Computed values

formula  symmetry  method  result
Rb2Sc2HfS6  C2/m  r2SCAN+rVV10  unsigned quadrupole coupling constant (QCC) of Sc 0.894 MHz; Sc NQR frequency ν_NQR (highest line) 0.186 MHz; EFG tensor eigenvalue Vzz for Hf 1.29 ×10²¹ V/m²; Hf-site field-gradient asymmetry parameter 0.78; unsigned quadrupole coupling constant (QCC) of Hf 105 MHz; Hf NQR frequency ν_NQR (highest line) 21.1 MHz
ScBe3As3  R-3  r2SCAN  unsigned quadrupole coupling constant (QCC) of Be 0.163 MHz; Be NQR frequency ν_NQR (highest line) 0.082 MHz; EFG tensor eigenvalue Vzz for As -2.35 ×10²¹ V/m²; As-site field-gradient asymmetry parameter 0.37; unsigned quadrupole coupling constant (QCC) of As 17.7 MHz; As NQR frequency ν_NQR (highest line) 9.02 MHz
Pt3CuZn2  P4/mmm  r2SCAN  unsigned quadrupole coupling constant (QCC) of Zn 7.10 MHz; Zn NQR frequency ν_NQR (highest line) 2.13 MHz
CaScGa2  Amm2  r2SCAN  unsigned quadrupole coupling constant (QCC) of Sc 5.32 MHz; Sc NQR frequency ν_NQR (highest line) 1.10 MHz